Mg substituting for Si at the (112)[1-10] symmetric tilt grain boundary in C11b WSi2, substituting on the most compressed Si site, one solute atom per 0.82 nm² by r²SCAN (remark: not checked against measurements) => solute binding energy relative to a substitutional site in bulk WSi2, negative if bound 0.04 eV